DFT results

r2SCANh predicts that strontium iron oxide (SrFe4O7) in P-31c, trigonal has a volume per atom of 13 A^3/atom.

DFT-r2SCAN gives barium calcium yttrium carbide (Ba2CaY2C3) in C2/m, monoclinic a computed bandgap energy of 0.0 eV.

r2SCAN, calibrated predicts that iron platinum telluride (FePtTe3) in Pc, monoclinic (element: Fe) has an isomeric shift of the ⁵⁷Fe Mössbauer line of 0.40 mm/s.

DFT-r2SCAN predicts that lanthanum silver oxide (La3AgO5) in P21/m, monoclinic has a volume per atom of 18 A^3/atom.

DFT-r2SCAN gives calcium iron oxide (Ca5Fe6O14) in Cmc21, orthorhombic a magnetic moment of 0.0 Bohr magnetons per atom.

DFT-r2SCAN predicts that scandium molybdenum oxide (Sc2MoO5) in C2/m, monoclinic has a volume per atom of 11 A^3/atom.

DFT-r2SCAN predicts that tantalum vanadium germanide (TaVGe2) in Cmcm, orthorhombic has a formation energy of -0.2 eV atom⁻¹.

DFT-r2SCAN predicts that intermetallic K3Rh2 in P4/nmm, tetragonal has a computed bandgap energy of 0.0 eV.

r2SCAN+rVV10 predicts that a (210)-oriented surface of Sn2Pb2AuRb2Cs in Pmmn, orthorhombic (remark: may be polar) has an E_surf of 0.3 J/m^2.

Experimentally, Fe2O3 (R-3c) has a bulk modulus of 227 GPa. r2SCAN+U predicts that Fe2O3 (iron sesquioxide) in P-31c, trigonal has a K_0 of 171 GPa.

r2SCAN+rVV10 predicts that the (10-2) surface of LiGaI4 in P21/c has an E_surf of 0.1 J/m^2.

DFT-PBEsol gives Ti3Mn3GaSi2 in P-62m a modulus of rigidity of 100 GPa and a Young's modulus of 256 GPa.

DFT-r2SCAN gives intermetallic PmUSn3 in P4/mmm, tetragonal (remark: 4f moments left out; the magnetic order is undecided) a site magnetic moment (max.) of 2.95 μ_B, a J_s of 0.00 T, an absolute value of the spin polarization at E_F of 0.00 % and a lowest energy among non-FM spin configurations, referenced to FM of -1 meV per magnetic atom.

DFT-r2SCAN predicts that barium iridium oxide (BaIrO4) in Pm, monoclinic has a site magnetic moment (max.) of 0.92 μ_B, a J_s of 0.00 T and a lowest energy among non-FM spin configurations, referenced to FM of -111 meV per magnetic atom.

r2SCAN+rVV10 predicts that niobium phosphide (Nb3P4) in Cm, monoclinic has a formation energy of -1.0 eV atom⁻¹.

DFT-r2SCAN predicts that infinite-layer NiNdO2 has a formation energy of -2.4 eV atom⁻¹.